Simulation summary

| crystal | space group | case | method | remark | result | experimental value |
|---|---|---|---|---|---|---|
| an O vacancy in amorphous In-Zn oxide (In:Zn = 5:1) | - | - | hybrid DFT (HSE06) | a learned potential made the glass; not checked against measurements | standard deviation over samples of the long-range migration barrier from the deepest site (charge +2) 0.20 eV | - |
| ZrHg3 | Pm-3m | - | DFT (r2SCAN) | the lattice has imaginary phonons at 295 K in one or more functionals | lattice constant a 4.409 Å | a = 4.365 Å (ordered Cu3Au type) |
| amorphous In-Ga-Zn oxide (In:Ga:Zn = 3:1:2) | - | O atom (bonded to 3 In and 1 Zn; 3.80 Å from the defect) at interstitial H (charge +1; as a hydroxyl; nearest metals In at 2.4 Å, In at 2.6 Å, In at 2.8 Å, In at 2.9 Å and In at 3.4 Å) | DFT (r2SCAN) | not checked against measurements; a learned potential made the glass; without the cell's charged background, about 0.2 eV higher per unit of positive charge; with the core hole its sign may differ | initial-state O 1s binding-energy shift (relative to its element's mean in the defect-free film) 0.02 eV; initial-state O 1s binding-energy shift (relative to the same atom without the defect) -0.10 eV | - |
| Hf(HCl)NCl2(ads) on HfN(100) with Hf/N termination | - | - | optB88-vdW//rev-vdW-DF2 | the same calculation in rev-vdW-DF2 missed its lab check | formation energy (against Hf(s), HCl(g), NH3(g) and H2(g)) -6.37 eV | - |
| gas-phase abstraction Ir(acac)(cod) + OH → Ir(CH3C(O)CHC(CH2)O)(cod) + H2O | - | acac: acetylacetonate, cod: 1,5-cyclooctadiene | ωB97X-D3(BJ) | - | activation entropy at 298 K and 1 bar (from separated reactants, doublet path) -171.7 J/(mol K); zero-point contribution to the activation enthalpy (from separated reactants, doublet path) 3.1 kJ/mol | - |
| excess Ru atom in non-crystalline Si3N4 | - | q = +3, EF = Eg/2 above the VBM, average of the lowest-energy sites of all cells | DD-PBE0 on r2SCAN geometries | not checked against measurements; a learned potential made the glass; the guest binds to a flaw of the glass in some cells | solution energy (against a free Ru atom) -0.41 eV | - |
| SiO2/Si(001) (model 2) | - | O atom (bonded to 2 Si at 1.61 to 1.62 Å with an angle of 136°; 2.1 Å from the defect's centre; 0.3 Å into the Si from the interface) at a regular Si-Si bond with added Cl (charge +1; 1.5 Å into the Si from the interface) in a stack | PBEsol ΔSCF on HSE06 geometries | atoms' shifts narrowly missed their lab check; one small model of the interface; the named bond stays whole, and another breaks | core-level O 1s binding-energy shift (relative to the same atom without the defect) 0.53 eV; initial-state part of the O 1s shift (relative to the same atom without the defect) 0.73 eV; final-state (screening) part of the O 1s shift (relative to the same atom without the defect) -0.20 eV | - |
| Ta(NMe2)5 adsorbed on bare Si(100), with buckled dimers (p(2×2)) | - | adsorbed without dissociation, 0.85/nm² | r2SCAN+rVV10 | partly dissociated, with a bond stretched by over 18%; at best metastable, as a reacted form is lower in r2SCAN+rVV10 | net Bader charge on the adsorbate -0.21 e; vacuum level shift on adsorption -2.88 eV | - |